Simulation summary

r²SCAN+U predicts that Ba5Y8Co4O21 (I4/m) has a site moments (Co) of 2.50 μB.
r²SCAN+U gives Ni5CrO4(BO3)2 (Pmc21) a site moments (Cr) of 2.42 μB.
r²SCAN+U gives MnAmSbO6 (P-31c) a site moments (Mn) of 2.74 μB, a site moments (Am) of 5.41 μB and a site moments (O) of -0.03 μB.
r²SCAN+U+rVV10 predicts that AgCu2Br6 (C2/c) has a site moments (Ag) of -0.05 μB and a site moments (Cu) of 0.25 μB.
r2SCAN gives C15 ZrCo2 (Fd-3m) a site moments (Zr) of -0.35 μB and a site moments (Co) of 1.39 μB.
r²SCAN+rVV10 predicts that Rb2EuI4 (Pbam) has a site moments (Eu) of 6.93 μB.
r2SCAN gives BaAg2AlF8 (P-1) a site moments (Ag) of 0.30 μB.
r2SCAN predicts that Na2AgNpSe4 (P2/m) has a site moments (Ag) of -0.18 μB and a site moments (Np) of 3.02 μB.
r2SCAN gives ScNiRu2B (P4/mmm) a site moments (Ni) of 0.06 μB and a site moments (Ru) of 0.10 μB.
r2SCAN gives Ni4Pt (Imma) a site moments (Pt) of 0.34 μB.
r2SCAN gives Pd3Pt3Zn (P63/m) a site moments (Pd) of 0.18 μB and a site moments (Pt) of 0.26 μB.
r2SCAN gives Ba2EuPtO6 (Fm-3m) a site moments (Eu) of 5.89 μB, a site moments (Pt) of -0.34 μB and a site moments (O) of -0.11 μB.
r2SCAN gives Zr4Co3Ir (Pmmm) a site moments (Ir) of 0.21 μB.
r2SCAN predicts that Mg14MnGa (Amm2) has a site moments (Mn) of 4.24 μB and a site moments (Ga) of -0.04 μB.
r2SCAN predicts that VPdPt14 (P4/mmm) has a site moments (V) of 1.34 μB and a site moments (Pd) of -0.06 μB.
r²SCAN+U predicts that Rb2VO(P2O7) (Pnma) has a site moments (V) of 0.71 μB.